Computed values

Crystal, Symmetry, System, Theory, Result
BiSbSe2Te, -, atomically thin sheet, HSE06@PBE, calculated band gap 1.3 eV
FeRbGe3O8, "C2, #5", -, r2SCAN, "calculated gap between filled and empty bands at the mesh's k-points, which can be wider than the band gap (0 if under 0.1 eV) 2.75 eV"
ordered Hf0.25Ti0.75O2, "Immm, #71", (001) in-plane biaxial strain of +3.6%, PET-MAD-S 1.6 (machine-learned potential), "energy relative to the unstrained cell 49.86 meV/atom; mean in-plane stress, positive in tension 19.12 GPa"
ordered Sn0.25Si0.75C, "P-43m, #215", external pressure of 12 GPa, PBEsol, lattice constant a 4.441 Å; density 4.758 g/cm³; mean distance to the nearest neighbour 1.903 Å; shortest distance from Si to its first shell of neighbours 1.879 Å; longest distance from Si to its first shell of neighbours 1.879 Å; change in volume -5.325 %